Computed values

HSE06 on r2SCAN geometries predicts that an O atom (bonded to 4 Zn; 3.74 Å from the defect) at an O vacancy (charge +2; the missing O was bonded to 4 Zn; nearest metals Zn at 1.6 Å, Zn at 1.9 Å, Zn at 2.2 Å, Zn at 2.5 Å and Zn at 3.1 Å) in amorphous oxide of Ga and Zn in the atomic ratio 1:5 (remark: such values missed their lab check; a learned potential made the glass; includes a lasting rearrangement of the glass; the sign means little, as η is near 1) has a ¹⁷O QCC (C_Q) of 1.47 MHz.
DFT (r2SCAN) gives an O atom (bonded to 1 In, 1 Ga and 2 Zn; 3.40 Å from the defect) at an O vacancy with one H 2.8 Å away (charge -1; as H on metal; the missing O was bonded to 3 In; the metals nearest to the vacant site are In at 1.6 Å, In at 1.8 Å, In at 2.3 Å, In at 3.2 Å and Ga at 3.6 Å) in amorphous 3:1:1 indium-gallium-zinc oxide (remark: such values missed their lab check; a learned potential made the glass; it may ionize in a larger cell; metals trap two of the electrons, and in HSE06 such forms are almost never as stable as charge +1) a ¹⁷O QCC (C_Q) of 2.32 MHz and an asymmetry parameter η of the electric field gradient tensor of 0.74.
HSE06 on r2SCAN geometries gives an O atom (bonded to 2 Ga and 1 Zn; 3.48 Å from the defect) at an O vacancy holding two H (charge 0; as two H on metals; the missing O was bonded to 2 In, 1 Ga and 1 Zn; nearest metals Zn at 2.1 Å, In at 2.2 Å, Ga at 2.3 Å, In at 2.4 Å and In at 3.3 Å) in amorphous In-Ga-Zn oxide (In:Ga:Zn = 1:2:1) (remark: such values missed their lab check; a learned potential made the glass) a ¹⁷O QCC (C_Q) of 5.11 MHz.
DFT (r2SCAN) gives an O atom (bonded to 2 In and 1 Zn; to 2 In and 2 Zn without the defect; 2.64 Å from the defect) at interstitial H (charge -1; as H on metal; nearest metals Zn at 1.7 Å, In at 2.0 Å, Zn at 2.7 Å, In at 2.8 Å and Zn at 2.9 Å) in amorphous oxide of In and Zn in the atomic ratio 1:2 (remark: such values missed their lab check; a learned potential made the glass; usually not the lowest form at this charge; includes a lasting rearrangement of the glass; the sign means little, as η is near 1) a ¹⁷O QCC (C_Q) of -4.23 MHz and an asymmetry parameter η of the electric field gradient tensor of 0.99.
HSE06 on r2SCAN geometries predicts that an O atom (bonded to 3 In; 3.10 Å from the defect) at an O vacancy (charge 0; the missing O was bonded to 3 In and 1 Zn; nearest metals In at 1.6 Å, In at 2.1 Å, In at 2.4 Å, Zn at 2.7 Å and In at 3.7 Å) in amorphous oxide of In and Zn in the atomic ratio 2:1 (remark: such values missed their lab check; a learned potential made the glass; it may ionize in a larger cell) has a ¹⁷O QCC (C_Q) of 4.09 MHz.
DFT (r2SCAN) gives an O atom (bonded to 3 Ga; 3.37 Å from the defect) at interstitial H (charge -1; as a hydroxyl; nearest metals Ga at 2.5 Å, Ga at 2.5 Å, Ga at 2.8 Å, Ga at 2.9 Å and Ga at 3.1 Å) in amorphous Ga2O3 (remark: such values missed their lab check; a learned potential made the glass; metals trap two of the electrons) a ¹⁷O QCC (C_Q) of 4.83 MHz and an asymmetry parameter η of the electric field gradient tensor of 0.45.
HSE06 on r2SCAN geometries gives an O atom (bonded to 1 In and 2 Ga at 1.82 to 2.12 Å) in amorphous oxide of In and Ga in the atomic ratio 1:2 (defect-free, melt-quenched sample 3) (remark: such values missed their lab check; a learned potential made the glass) a ¹⁷O QCC (C_Q) of 4.17 MHz.
LAK on r2SCAN geometries predicts that an O atom (bonded to 2 In and 1 Ga; 1.84 Å from the defect) at interstitial H (charge -1; as a hydroxyl; nearest metals In at 2.6 Å, In at 2.8 Å, In at 2.8 Å, In at 2.8 Å and Ga at 2.8 Å) in amorphous oxide of In and Ga in the atomic ratio 2:1 (remark: such values missed their lab check; a learned potential made the glass; metals trap two of the electrons, and in HSE06 such forms are almost never as stable as charge +1; includes a lasting rearrangement of the glass) has a ¹⁷O QCC (C_Q) of 3.70 MHz.
DFT (r2SCAN) predicts that an O atom (bonded to 2 Ga and 1 Zn; to 3 Ga and 1 Zn without the defect; 3.45 Å from the defect) at interstitial H (charge -1; as a hydroxyl; nearest metals Ga at 2.5 Å, Ga at 2.5 Å, Ga at 2.7 Å, Ga at 2.9 Å and Zn at 2.9 Å) in amorphous 1:4:1 indium-gallium-zinc oxide (remark: such values missed their lab check; a learned potential made the glass; metals trap two of the electrons, and in HSE06 such forms are almost never as stable as charge +1; includes a lasting rearrangement of the glass) has a ¹⁷O QCC (C_Q) of 4.17 MHz and an asymmetry parameter η of the electric field gradient tensor of 0.31.
DFT (r2SCAN) predicts that an O atom (bonded to 2 Ga and 1 Zn; 3.84 Å from the defect) at interstitial H (charge -1; as H on metal; nearest metals Zn at 1.6 Å, Zn at 1.7 Å, Zn at 2.9 Å, Zn at 3.1 Å and Zn at 3.2 Å) in amorphous 1:3:6 indium-gallium-zinc oxide (remark: such values missed their lab check; a learned potential made the glass; usually not the lowest form at this charge; includes a lasting rearrangement of the glass) has a ¹⁷O QCC (C_Q) of 4.54 MHz and an asymmetry parameter η of the electric field gradient tensor of 0.46.
LAK on r2SCAN geometries gives an O atom (bonded to 3 In and 1 Ga; 3.71 Å from the defect) at interstitial H (charge -1; as a hydroxyl; nearest metals Zn at 2.4 Å, Ga at 2.6 Å, In at 2.7 Å, In at 2.8 Å and Ga at 3.0 Å) in amorphous In-Ga-Zn oxide (In:Ga:Zn = 2:3:1) (remark: such values missed their lab check; a learned potential made the glass; it may ionize in a larger cell; metals trap two of the electrons, and in HSE06 such forms are almost never as stable as charge +1; the sign means little, as η is near 1) a ¹⁷O QCC (C_Q) of 2.94 MHz.
DFT (r2SCAN) predicts that an O atom (bonded to 1 In, 1 Ga and 1 Zn at 1.82 to 2.26 Å) in amorphous 1:1:2 indium-gallium-zinc oxide (defect-free, melt-quenched sample 7) (remark: such values missed their lab check; a learned potential made the glass) has a ¹⁷O QCC (C_Q) of 5.50 MHz and an asymmetry parameter η of the electric field gradient tensor of 0.51.
LAK on r2SCAN geometries predicts that an O atom (bonded to 1 In and 3 Zn; 3.42 Å from the defect) at an O vacancy holding one H (charge -1; as H on metal; the missing O was bonded to 1 In and 3 Zn; nearest metals In at 1.5 Å, Zn at 1.8 Å, Zn at 1.9 Å, Zn at 2.2 Å and In at 3.3 Å) in amorphous oxide of In and Zn in the atomic ratio 1:3 (remark: such values missed their lab check; a learned potential made the glass; it may ionize in a larger cell; metals trap two of the electrons, and in HSE06 such forms are almost never as stable as charge +1) has a ¹⁷O QCC (C_Q) of 1.46 MHz.
HSE06 on r2SCAN geometries predicts that an O atom (bonded to 3 Ga; 3.24 Å from the defect) at interstitial H (charge +1; as a hydroxyl; nearest metals Ga at 2.4 Å, Ga at 2.6 Å, Ga at 2.7 Å, In at 2.8 Å and In at 2.9 Å) in amorphous In-Ga oxide (In:Ga = 1:5) (remark: such values missed their lab check; a learned potential made the glass) has a ¹⁷O QCC (C_Q) of 4.51 MHz.
DFT (r2SCAN) predicts that an O atom (neighbours Zn at 1.88 Å (which has 4 O), Ga at 1.92 Å (5 O), Zn at 1.95 Å (4 O); 2.62 Å from the defect) at interstitial H (charge -1; as H on metal; nearest metals Ga at 1.5 Å, Zn at 2.8 Å, Zn at 2.9 Å, Ga at 3.1 Å and Ga at 3.2 Å) in amorphous oxide of Ga and Zn in the atomic ratio 1:1 (remark: such values missed their lab check; a learned potential made the glass; usually not the lowest form at this charge) has a ¹⁷O QCC (C_Q) of 4.13 MHz and an asymmetry parameter η of the electric field gradient tensor of 0.06.
DFT (r2SCAN) predicts that an O atom (bonded to 4 In; 2.78 Å from the defect) at an O vacancy holding two H (charge +2; as one H on metal and a hydroxyl; the missing O was bonded to 4 In; nearest metals In at 2.1 Å, In at 2.3 Å, In at 2.3 Å, In at 2.6 Å and Ga at 3.5 Å) in amorphous 3:1:2 indium-gallium-zinc oxide (remark: such values missed their lab check; a learned potential made the glass) has a ¹⁷O QCC (C_Q) of 1.19 MHz and an asymmetry parameter η of the electric field gradient tensor of 0.69.
HSE06 on r2SCAN geometries gives an O atom (bonded to 3 Ga; 2.71 Å from the defect) at an O vacancy with one H 4.0 Å away (charge +1; as H on metal; the missing O was bonded to 3 Ga; the metals nearest to the vacant site are Ga at 1.7 Å, Ga at 2.1 Å, Ga at 2.4 Å, Ga at 3.0 Å and Ga at 3.4 Å) in amorphous oxide of Ga and Zn in the atomic ratio 5:1 (remark: such values missed their lab check; a learned potential made the glass; includes a lasting rearrangement of the glass) a ¹⁷O QCC (C_Q) of 5.67 MHz.
LAK on r2SCAN geometries predicts that an O atom (bonded to 2 In and 1 Ga; 3.03 Å from the defect) at an O vacancy (charge 0; the missing O was bonded to 1 Ga and 3 Zn; nearest metals Zn at 1.6 Å, Ga at 1.7 Å, Zn at 2.3 Å, Zn at 2.5 Å and In at 3.2 Å) in amorphous 3:2:1 indium-gallium-zinc oxide (remark: such values missed their lab check; a learned potential made the glass) has a ¹⁷O QCC (C_Q) of 4.99 MHz.
LAK on r2SCAN geometries gives an O atom (bonded to 2 Ga and 1 Zn; 3.95 Å from the defect) at an O vacancy with one H 3.8 Å away (charge -1; as H on metal; the missing O was bonded to 3 Ga; the metals nearest to the vacant site are Ga at 1.4 Å, In at 2.1 Å, Zn at 2.4 Å, Ga at 3.3 Å and Ga at 3.4 Å) in amorphous In-Ga-Zn oxide (In:Ga:Zn = 1:3:2) (remark: such values missed their lab check; a learned potential made the glass; metals trap two of the electrons, and in HSE06 such forms are almost never as stable as charge +1) a ¹⁷O QCC (C_Q) of 4.46 MHz.
DFT (r2SCAN) gives an O atom (bonded to 4 In; 3.92 Å from the defect) at an O vacancy holding one H (charge +1; as H on metal; the missing O was bonded to 4 In; nearest metals In at 2.0 Å, In at 2.3 Å, In at 2.4 Å, In at 2.8 Å and In at 4.0 Å) in amorphous In2O3 (remark: such values missed their lab check; a learned potential made the glass) a ¹⁷O QCC (C_Q) of -4.22 MHz and an asymmetry parameter η of the electric field gradient tensor of 0.70.
HSE06 on r2SCAN geometries gives an O atom (bonded to 3 In; 2.56 Å from the defect) at interstitial H (charge +1; as a hydroxyl; nearest metals In at 2.7 Å, In at 2.7 Å, In at 2.8 Å, In at 2.9 Å and In at 3.0 Å) in amorphous oxide of In and Ga in the atomic ratio 3:1 (remark: such values missed their lab check; a learned potential made the glass; includes a lasting rearrangement of the glass) a ¹⁷O QCC (C_Q) of 4.49 MHz.
HSE06 on r2SCAN geometries gives an O atom (bonded to 1 Ga and 3 Zn; 2.64 Å from the defect) at an O vacancy with one H 2.1 Å away (charge -1; as H on metal; the missing O was bonded to 2 Ga and 1 Zn; the metals nearest to the vacant site are Ga at 1.6 Å, Zn at 1.9 Å, Ga at 1.9 Å, Ga at 2.7 Å and Zn at 3.4 Å) in amorphous 2:1:1 indium-gallium-zinc oxide (remark: such values missed their lab check; a learned potential made the glass; it may ionize in a larger cell; metals trap two of the electrons, and in HSE06 such forms are almost never as stable as charge +1) a ¹⁷O QCC (C_Q) of -2.65 MHz.
HSE06 on r2SCAN geometries predicts that an O atom (bonded to 3 In and 1 Zn; 3.68 Å from the defect) at an O vacancy (charge 0; the missing O was bonded to 3 In; nearest metals In at 1.5 Å, In at 2.2 Å, In at 2.6 Å, In at 3.5 Å and Zn at 3.5 Å) in amorphous 5:1:6 indium-gallium-zinc oxide (remark: such values missed their lab check; a learned potential made the glass; includes a lasting rearrangement of the glass) has a ¹⁷O QCC (C_Q) of 3.56 MHz.
DFT (r2SCAN) predicts that an O atom (bonded to 4 In; 3.15 Å from the defect) at interstitial H (charge -1; as H on metal; nearest metals In at 1.8 Å, In at 2.3 Å, In at 2.4 Å, In at 3.6 Å and In at 3.7 Å) in amorphous oxide of In and Zn in the atomic ratio 5:1 (remark: such values missed their lab check; a learned potential made the glass; usually not the lowest form at this charge; includes a lasting rearrangement of the glass) has a ¹⁷O QCC (C_Q) of 1.07 MHz and an asymmetry parameter η of the electric field gradient tensor of 0.29.